Q: What does PBEsol (partly with r²SCAN force constants) + T-matrix and Boltzmann transport give for a substitutional germanium impurity at the aluminum site (GeAl) in B3 aluminium arsenide (1×10²⁰ cm⁻³ of defects in the +1 charge state, neglecting phonon-carrier scattering) (remark: the same calculation in r2SCAN missed its lab check on dopants that give free carriers; the defect's scattering is probably a little low)?
A: The loss of lattice thermal conductivity (LTC) at 300 K is 31 % and the added lattice thermal resistivity Δ(1/κL) at 300 K is 6.3 m K/kW.

Task: estimate the RPBE//PBE0-D3(BJ) result for the gas-phase reaction AlH(CH3)F → Al(CH3) + HF (remark: the same calculation in ωB97M-V missed its lab check on main-group barriers).
Answer: ΔH‡ at 298 K for one step 289.3 kJ/mol

Task: estimate the r²SCAN+rVV10 result for hydroxylated monoclinic HfO2(-111) with 2.3 × 10¹⁴ terminal and 2.3 × 10¹⁴ bridging OH cm⁻², after adsorbing 6.1 × 10¹⁴ HF cm⁻² (in-plane supercell area: 1.31 nm2) (remark: a rebuilt layer, which a real surface needn't reach; from a provisional projection).
Answer: mean ICOHP per H–O bond, added H with 1 O neighbours -9.03 eV and ICOBI bond index of the H–O bonds, averaged over added H with O coordination number 1 0.72

Q: What does transition-state theory on ωB97M-V//r²SCAN+rVV10 give for the reaction O-H* + HfCl4 → O-HfCl3* + HCl at a full inhibitor layer of (dimethylamino)trimethylsilane (bound by SiMe3(NMe2) + H* → SiC3H9* + C2H7N; 0.7 per nm²) on SiOCH, modeled as methylated amorphous SiO2 with 2.8 Si-CH3 and 1.4 OH per nm² (A = 1.45 nm², P = 10 Pa) (remark: not checked against measurements; one patch of a glass that a learned potential made; the slab may have a lower form; with estimated vibrations)?
A: The base-10 logarithm of the per-site net rate in s⁻¹ at 150 °C, assuming no competing reactions is -2.2, the base-10 logarithm of the per-site net rate in s⁻¹ at 250 °C, assuming no competing reactions is -1.8 and the base-10 logarithm of the per-site net rate in s⁻¹ at 350 °C, assuming no competing reactions is -1.5.

Q: What does r²SCAN+rVV10 give for Ca-doped m-ZrO2 (P21/c), 3.12 cat% Ca, with 1.56% compensating O vacancies (fully relaxed Zr31CaO63 supercell, one special quasi-random structure)?
A: The monoclinic cell angle is 99.3 degrees and the cell volume normalised by the number of cation sites is 35.24 Å³.

Task: estimate the scalar-relativistic r²SCAN result for a two-atom system of uncharged Tc and Cd in free space (spin-polarized (unrestricted), lowest state found).
Answer: number of spin-up minus spin-down electrons with the atoms 0.35 Å apart 5, number of spin-up minus spin-down electrons with the atoms 0.4 Å apart 3, number of spin-up minus spin-down electrons with the atoms 0.45 Å apart 3, number of spin-up minus spin-down electrons with the atoms 0.5 Å apart 5, number of spin-up minus spin-down electrons with the atoms 0.6 Å apart 1 and number of spin-up minus spin-down electrons with the atoms 0.7 Å apart 1

Task: estimate the r²SCAN+rVV10 result for Si(OEt)4 adsorbed on Si(111), with one H on each top Si atom (molecularly adsorbed at 0.87 per nm²).
Answer: nearest nonbonded approach of adsorbate O to surface H 2.65 Å

Q: What does r²SCAN ΔSCF give for an O atom (of a hydroxyl; neighbours In at 2.18 Å (which has 5 O), In at 2.30 Å (6 O), In at 2.63 Å (6 O); H at 0.978 Å; 0.98 Å from the defect) at interstitial H (charge +1; as a hydroxyl; nearest metals Zn at 2.7 Å, In at 2.7 Å, In at 2.9 Å, Zn at 3.0 Å and In at 3.2 Å) in amorphous In-Zn oxide (In:Zn = 2:1) (remark: a learned potential made the glass; without the cell's charged background, about 0.2 eV higher per unit of positive charge)?
A: The core-electron binding energy shift ΔCEBE of O 1s from the O mean in the defect-free film is 1.40 eV.

Q: What does r²SCAN+rVV10 give for acetylacetone (enol) adsorbed on diamond(100)-(2×1), with one H on each dimer atom (molecularly adsorbed at 0.99 per nm²)?
A: The q_ads (Bader, net) is -0.01 e and the adsorption-induced vacuum level shift is -0.15 eV.

Q: What does RPBE//rev-vdW-DF2 give for SiH/Ir(211) (remark: the same calculation in rev-vdW-DF2 missed its lab check)?
A: The formation energy ΔEf with respect to gaseous SiH4 and H2 is -2.41 eV.

Q: What does LAK ΔSCF on r²SCAN geometries give for an O atom (neighbours In at 2.09 Å (which has 5 O), In at 2.11 Å (5 O), In at 2.35 Å (6 O), In at 2.39 Å (6 O)) in amorphous In-Zn oxide (In:Zn = 5:1) (defect-free, quenched sample 2) (remark: not checked against measurements; a learned potential made the glass)?
A: The core-electron binding energy shift ΔCEBE of O 1s from the O mean in the defect-free film is 0.58 eV.

Task: estimate the r²SCAN + T-matrix and Boltzmann transport result for a substitutional chlorine impurity at the oxygen site (ClO) in wurtzite beryllium monoxide (q = +1, w/o free-carrier scattering, directional avg.) (remark: this method missed its lab check on dopants that give free carriers; the defect's scattering is probably a little low).
Answer: phononic thermal conductivity at 300 K with 1 × 10¹⁷ defects per cubic centimeter 353 W/mK, lattice thermal conductivity at 300 K for a defect concentration of 1 × 10¹⁸ cm⁻³ 350 W/mK, lattice thermal conductivity (LTC) with 1 × 10^19 defects/cm^3 at T = 300 K 319 W/mK, 300 K lattice thermal conductivity at a defect density of 1E20 cm-3 194 W/mK and lattice thermal conductivity κL (300 K, 1e21 defects/cm³) 76.7 W/mK

Q: What does PBEsol ΔSCF on r²SCAN+rVV10 geometries give for a surface Zn atom (bonded to 3 O, and to O of the adsorbate; 1.0 Å below the adsorbate-free surface's top heavy atom) beside reacted CO2 (turned into CHO3 (with OH from the slab, on In and Zn)) on amorphous InGaZnO4 surface at a coverage of 6.9 OH per nm² (adsorbed at a surface density of 0.86 × 10¹⁴ per cm²) (remark: its lab check passed, but had no case like this; one small patch, and a learned potential made the glass; the surface is metastable, as it has a lower form; other products may be lower)?
A: The Zn 2p3/2 binding energy shift relative to the substrate peak is 0.86 eV.

Q: What does r2SCAN give for an In vacancy with added 2 H near the interface of amorphous Al2O3 on amorphous In3GaZn2O8 (2.3 Å into the amorphous In3GaZn2O8 from interface 1) (remark: one site in one model; a metastable level in HSE06; the glass itself may hold the carrier; the same calculation in HSE06 missed its lab check)?
A: The (+1/0) charge transition level above the VBM of amorphous In3GaZn2O8 is 1.15 eV and the (0/-1) charge transition level above the VBM of amorphous In3GaZn2O8 is 0.24 eV.

Q: What does r²SCAN+rVV10 give for La-doped wurtzite ZnO with La on 4.17% of cation sites and charge-compensating vacancies on 2.08% of cation sites (fully relaxed Zn45La2O48 supercell, one special quasi-random structure) (remark: not checked against measurements)?
A: The cell length a is 3.236 Å and the c-axis length is 5.235 Å.

Task: estimate the r2SCAN result for an O atom (bonded to 1 Ga and 2 Zn; 2.95 Å from the defect) at an O vacancy holding two H (charge 0; as two H on metals; the missing O was bonded to 1 In, 1 Ga and 2 Zn; nearest metals Ga at 1.9 Å, Zn at 2.1 Å, Zn at 2.1 Å, In at 2.4 Å and Zn at 3.3 Å) in amorphous In-Ga-Zn-O (In:Ga:Zn = 2:1:3) (remark: not checked against measurements; a learned potential made the glass; with the core hole its sign may differ).
Answer: initial-state chemical shift of the O 1s binding energy from its mean in the defect-free film 0.30 eV and defect-induced initial-state shift in the O 1s binding energy of the same atom -0.06 eV

Q: What does r2SCAN give for hexagonal tantalum(III) nitride in P-6m2 (WC-type structure, in hydrostatic tension)?
A: The negative pressure −P at an average linear strain of 0.8% is 8.18 GPa, the negative pressure −P at an average linear strain of 2% is 18.8 GPa, the negative pressure −P at an average linear strain of 4% is 32.9 GPa, the negative pressure −P at an average linear strain of 6% is 43.1 GPa, the negative pressure −P at an average linear strain of 8% is 50.3 GPa and the negative pressure −P at an average linear strain of 10% is 55.1 GPa.

Task: estimate the rev-vdW-DF2 result for Al(N(CH3)2)Br2 on the Al-terminated γ-TiAl(110) surface (remark: this method missed its lab check on binding energies).
Answer: harmonic free energy of adsorption at 10 Pa and 200 °C -1.06 eV, harmonic free energy of adsorption at 10 Pa and 300 °C -0.77 eV and harmonic free energy of adsorption at 10 Pa and 400 °C -0.49 eV

Q: What does r²SCAN+rVV10 with PBEsol's Born charges and ε∞ give for the anatase phase of TiO2 (single-domain (101) film, -0.5% epitaxial strain, C2/m phase, parent anatase axes, T = 0 K, fixed strain) (remark: this method missed its lab check)?
A: The average static dielectric constant is 46.5, the static εr perpendicular to the film surface is 56.1, the static εr (E ∥ a) is 59.4, the εb(0) is 52.7 and the εc(0) is 27.3.

Task: estimate the B3LYP-D4/C-PCM with no outer waters result for [MoO(O2)2(OH)]− in water (roughly pentagonal pyramidal, singlet, ligand bound by 4 O; ligand, in any protonation state: peroxide).
Answer: highest normal-mode frequency (harmonic) 3770 1/cm

Q: What does PBEsol give for a 4-atom Ir cluster on bare ZrN(100) (unreacted with the surface) (remark: the same calculation in r2SCAN+rVV10 missed its lab check)?
A: The energy of the heaped or upright form less the flat-lying form is -0.94 eV.

Q: What does r²SCAN+rVV10 give for wurtzite AlN with 16.7% Lu on the cation sublattice ((0001) film, in-plane biaxial strain -1%, a single quasi-random Al40Lu8N48 configuration) (remark: this method missed its lab check)?
A: The ion-clamped dielectric constant perpendicular to c is 4.62 and the high-frequency relative permittivity ε∞ along c is 4.81.

Task: estimate the HSE06 result for hafnium substituting for gallium together with added hydrogen near the amorphous Al2O3/amorphous InGaZnO4 interface (3.8 Å into the a-InGaZnO4 from interface 1) (remark: one site in one model; includes a wider rearrangement of the stack; not checked against measurements).
Answer: H dissociation energy to interstitial H 4.7 Å into a-InGaZnO4, EF at the VBM of a-InGaZnO4 -0.19 eV, energy to release H to an interstitial site 4.7 Å into amorphous InGaZnO4, Fermi level at mid-gap of amorphous InGaZnO4 -0.19 eV and H binding energy relative to interstitial H 4.7 Å into a-InGaZnO4, positive if bound, EF at the CBM of a-InGaZnO4 -0.19 eV

Task: estimate the r²SCAN+rVV10 result for a vacuum-separated ZrO2 (100) slab containing 6 cation planes and constructed from the non-centrosymmetric orthorhombic structure (space group Pca2_1) (polar c axis, coverage of 2 H2O per 26 Å² on each face) (remark: this method missed its lab check).
Answer: γ_surf (mean of both faces, relative to the crystal and free H2O at 0 K) -0.09 J/m^2 and energy of adsorption on the initially bare film, per H2O (negative when energetically favoured) -1.490 eV